Calculations on AlB2-type chromium diboride with LAK yield a formation energy of -0.29 eV/atom. In experiments on CrB2 (P6/mmm), the formation enthalpy is -0.4336 eV/atom (hexagonal, 298 K).
With PET-OMat-S (machine-learned potential), we obtain for PtCu6Tl [P-6m2, #187] a formation energy of 0.05 eV/atom.
With r²SCAN, we obtain for Fe3Co2 [C2/c, #15] (remark: doubtful: a missing or small moment may come from starting with too little spin, or none) a formation energy of 0.59 eV/atom.
Calculations on Sc3Ir2Cd3 [P-62m, #189] with MACE-MPA-0 (machine-learned potential) yield a formation energy of -0.58 eV/atom.
With r²SCAN, we obtain for AgIn2AsS4 [Pmn21, #31] a formation energy of -0.30 eV/atom.
With SevenNet-l3i5 (machine-learned potential), we obtain for RbZn2I5 [C2, #5] a formation energy of -0.95 eV/atom.
Calculations on Ge3SeTe2 [P3m1] with rev-vdW-DF2 yield a formation energy of -0.15 eV/atom.
Calculations on In3N2Sb [P31m, #157] with r²SCAN yield a formation energy of 0.16 eV/atom.
Calculations on GeSn4S7Se3 [P3m1, #156] with HSE06 (remark: doubtful: it includes the strain energy of another functional's geometry) yield a formation energy of -0.33 eV/atom.
With PBEsol, we obtain for ZrRh2Ga [Fm-3m] a formation energy of -0.86 eV/atom.
With r²SCAN, we obtain for CoPt2Ni3GeSi5 [Pmm2, #25] a formation energy of -0.36 eV/atom.
With r2SCAN+D3(BJ), we obtain for Zr2TiVS8 [P-3m1, #164] a formation energy of -1.54 eV/atom.
Calculations on Hf3NbO8 [Cmmm, #65] with PBEsol yield a formation energy of -3.31 eV/atom.
With LDA, we obtain for Hf6CoSe2 [P-62m, #189] a formation energy of -0.69 eV/atom.
Calculations on Hg6Se5Te [P-3m1, #164] with HSE06 (remark: doubtful: it includes the strain energy of another functional's geometry) yield a formation energy of -0.08 eV/atom.
Calculations on TaCo4Au [F-43m] (spins ferromagnetic) with HSE06 (remark: doubtful: it includes the strain energy of another functional's geometry) yield a formation energy of -0.04 eV/atom.
With r²SCAN, we obtain for Co2Cu4Al5In3 [C2, #5] (remark: doubtful: it includes the strain energy of another functional's geometry) a formation energy of -0.15 eV/atom.
Calculations on CdGePSb [I212121, #24] with PET-OMat-S (machine-learned potential) yield a formation energy of 0.01 eV/atom.
Calculations on PrNiSi [P4/nmm, #129] with r²SCAN yield a formation energy of -0.80 eV/atom.
With PET-OMat-S (machine-learned potential), we obtain for V5TaSiC3 [P3m1] a formation energy of -0.25 eV/atom.
With SOGGA, we obtain for W5Cr4 [I4/mmm, #139] (remark: doubtful: it includes the strain energy of another functional's geometry) a formation energy of 0.09 eV/atom.
With HSE06, we obtain for LaNi4Si [Cmmm, #65] (remark: doubtful: it includes the strain energy of another functional's geometry) a formation energy of -0.53 eV/atom.
With LAK, we obtain for TiPtCo2Si4 [Pm] (remark: doubtful: it includes the strain energy of another functional's geometry) a formation energy of -0.27 eV/atom.
With PBEsol, we obtain for TlIF6 [R-3m, #166] a formation energy of -1.69 eV/atom.
With r²SCAN, we obtain for Ba2Mg6GaSi2 [Cm] a formation energy of -0.26 eV/atom.
Calculations on Sr2ZrTiO6 [P4/mmm, #123] with MACE-MPA-0+D3(BJ) (machine-learned potential) yield a formation energy of -3.39 eV/atom.
With HSE06, we obtain for Cr3Ge [Fm-3m, #225] (remark: doubtful: it includes the strain energy of another functional's geometry) a formation energy of 0.25 eV/atom.
With PET-OMat-S (machine-learned potential), we obtain for ordered PbSe0.8Te0.2 [I4/m, #87] a formation energy of -0.53 eV/atom.
With MACE-MPA-0 (machine-learned potential), we obtain for VWMnGe [F-43m, #216] (remark: not the ground state) a formation energy of 0.06 eV/atom.
With PET-OMat-S (machine-learned potential), we obtain for Sr2Mg2ZnHg3Si4 [Cm] a formation energy of -0.15 eV/atom.
With HSE06, we obtain for Cr2TaMoC4 [Pmm2] (remark: doubtful: it includes the strain energy of another functional's geometry) a formation energy of 0.24 eV/atom.
Calculations on Co2NiIn3 [P4/mmm, #123] with TM (remark: doubtful: it includes the strain energy of another functional's geometry) yield a formation energy of -0.04 eV/atom.